- pair of neutral Sn and I atoms in vacuum, lowest electronic state found, spin-unrestricted: scalar-relativistic LDA (remark: unlike r2SCAN's) net number of unpaired spins (0.7 Å apart) 1
- isolated system of two neutral ruthenium atoms, lowest electronic state found, spin-unrestricted: scalar-relativistic ωB97M-V (remark: unlike r2SCAN's) net number of unpaired spins (0.35 Å apart) 2, net number of unpaired spins (0.7 Å apart) 4
- pair of neutral Pd and La atoms in vacuum, lowest electronic state found, spin-unrestricted: scalar-relativistic ωB97M-V (remark: unlike r2SCAN's) net number of unpaired spins (0.45 Å apart) 1, net number of unpaired spins (0.7 Å apart) 5
- pair of neutral Be and Cr atoms in vacuum, lowest electronic state found, spin-unrestricted: scalar-relativistic ωB97M-V (remark: unlike r2SCAN's) net number of unpaired spins (1.3 Å apart) 2
- pair of neutral Mn and Tl atoms in vacuum, lowest electronic state found, spin-unrestricted: scalar-relativistic ωB97M-V (remark: unlike r2SCAN's) net number of unpaired spins (1.2 Å apart) 4, net number of unpaired spins (1.5 Å apart) 2
- pair of neutral Rh and Te atoms in vacuum, lowest electronic state found, spin-unrestricted: scalar-relativistic r2SCAN net number of unpaired spins (1 Å apart) 1, net number of unpaired spins (1.1 Å apart) 1, net number of unpaired spins (1.2 Å apart) 1, net number of unpaired spins (1.3 Å apart) 3, net number of unpaired spins (1.4 Å apart) 3, net number of unpaired spins (1.5 Å apart) 1
- pair of neutral Al and Ar atoms in vacuum, lowest electronic state found, spin-unrestricted: scalar-relativistic r2SCAN net number of unpaired spins (0.125 Å apart) 1, net number of unpaired spins (0.15 Å apart) 1, net number of unpaired spins (0.2 Å apart) 1, net number of unpaired spins (0.25 Å apart) 1, net number of unpaired spins (0.3 Å apart) 1, net number of unpaired spins (0.35 Å apart) 1
- pair of neutral Na and Pb atoms in vacuum, lowest electronic state found, spin-unrestricted: scalar-relativistic Hartree-Fock (remark: unlike r2SCAN's) net number of unpaired spins (0.25 Å apart) 3, net number of unpaired spins (1 Å apart) 3
- pair of neutral Ag and Lu atoms in vacuum, lowest electronic state found, spin-unrestricted: scalar-relativistic r2SCAN net number of unpaired spins (0.45 Å apart) 4, net number of unpaired spins (0.5 Å apart) 4, net number of unpaired spins (0.6 Å apart) 4, net number of unpaired spins (0.7 Å apart) 4, net number of unpaired spins (0.8 Å apart) 2, net number of unpaired spins (0.9 Å apart) 2
- pair of neutral Mg and La atoms in vacuum, lowest electronic state found, spin-unrestricted: scalar-relativistic r2SCAN net number of unpaired spins (2 Å apart) 1, net number of unpaired spins (2.2 Å apart) 3, net number of unpaired spins (2.4 Å apart) 3, net number of unpaired spins (2.6 Å apart) 3, net number of unpaired spins (2.8 Å apart) 3
- pair of neutral Ga and Sr atoms in vacuum, lowest electronic state found, spin-unrestricted: scalar-relativistic r2SCAN net number of unpaired spins (2 Å apart) 3, net number of unpaired spins (2.2 Å apart) 3, net number of unpaired spins (2.4 Å apart) 3, net number of unpaired spins (2.6 Å apart) 3
- pair of neutral O and Y atoms in vacuum, lowest electronic state found, spin-unrestricted: scalar-relativistic r2SCAN net number of unpaired spins (0.15 Å apart) 1, net number of unpaired spins (0.2 Å apart) 1, net number of unpaired spins (0.25 Å apart) 3, net number of unpaired spins (0.3 Å apart) 3, net number of unpaired spins (0.35 Å apart) 3, net number of unpaired spins (0.4 Å apart) 3
- an isolated pair of neutral Sc and Ru atoms, lowest electronic state found, spin-unrestricted: scalar-relativistic r2SCAN net number of unpaired spins (0.6 Å apart) 1, net number of unpaired spins (0.7 Å apart) 1, net number of unpaired spins (0.8 Å apart) 1, net number of unpaired spins (0.9 Å apart) 1, net number of unpaired spins (1 Å apart) 1, net number of unpaired spins (1.1 Å apart) 1
- pair of neutral Sc and Mn atoms in vacuum, lowest electronic state found, spin-unrestricted: scalar-relativistic MP2 (remark: less sure, as one determinant describes the pair poorly; unlike r2SCAN's) net number of unpaired spins (1.4 Å apart) 0.00, net number of unpaired spins (1.5 Å apart) 0.00, net number of unpaired spins (1.6 Å apart) 0.00, net number of unpaired spins (1.8 Å apart) 0.00
- pair of neutral B and Nb atoms in vacuum, lowest electronic state found, spin-unrestricted: scalar-relativistic LDA (remark: unlike r2SCAN's) net number of unpaired spins (1.6 Å apart) 0.00
- pair of neutral Ru and I atoms in vacuum, lowest electronic state found, spin-unrestricted: scalar-relativistic r2SCAN (remark: spin-contaminated, so the true ground state's may differ) net number of unpaired spins (0.5 Å apart) 1
- an isolated pair of neutral Co and Cd atoms, lowest electronic state found, spin-unrestricted: scalar-relativistic LDA (remark: unlike r2SCAN's) net number of unpaired spins (0.45 Å apart) 1, net number of unpaired spins (1.1 Å apart) 1
- pair of neutral In and Sb atoms in vacuum, lowest electronic state found, spin-unrestricted: scalar-relativistic r2SCAN net number of unpaired spins (0.35 Å apart) 0.00, net number of unpaired spins (0.4 Å apart) 0.00, net number of unpaired spins (0.45 Å apart) 0.00, net number of unpaired spins (0.5 Å apart) 2, net number of unpaired spins (0.6 Å apart) 2, net number of unpaired spins (0.7 Å apart) 2
- pair of neutral Sr and Pd atoms in vacuum, lowest electronic state found, spin-unrestricted: scalar-relativistic r2SCAN net number of unpaired spins (0.3 Å apart) 2, net number of unpaired spins (0.4 Å apart) 2, net number of unpaired spins (0.45 Å apart) 4, net number of unpaired spins (0.5 Å apart) 0.00, net number of unpaired spins (0.6 Å apart) 2, net number of unpaired spins (0.7 Å apart) 2
- pair of neutral He and Co atoms in vacuum, lowest electronic state found, spin-unrestricted: scalar-relativistic r2SCAN net number of unpaired spins (2.6 Å apart) 3, net number of unpaired spins (2.8 Å apart) 3
- pair of neutral Si and Tl atoms in vacuum, lowest electronic state found, spin-unrestricted: scalar-relativistic MP2 (remark: unlike r2SCAN's) net number of unpaired spins (2 Å apart) 1
- pair of neutral Nb and Rh atoms in vacuum, lowest electronic state found, spin-unrestricted: scalar-relativistic CCSD(T) (remark: unlike r2SCAN's) net number of unpaired spins (0.45 Å apart) 2, net number of unpaired spins (0.5 Å apart) 2, net number of unpaired spins (0.6 Å apart) 2
- an isolated pair of neutral P and Nb atoms, lowest electronic state found, spin-unrestricted: scalar-relativistic LDA (remark: unlike r2SCAN's) net number of unpaired spins (1.3 Å apart) 2, net number of unpaired spins (1.4 Å apart) 2
- pair of neutral As and Ba atoms in vacuum, lowest electronic state found, spin-unrestricted: scalar-relativistic r2SCAN net number of unpaired spins (0.3 Å apart) 1, net number of unpaired spins (0.35 Å apart) 1, net number of unpaired spins (0.4 Å apart) 1, net number of unpaired spins (0.45 Å apart) 1, net number of unpaired spins (0.5 Å apart) 3, net number of unpaired spins (0.6 Å apart) 5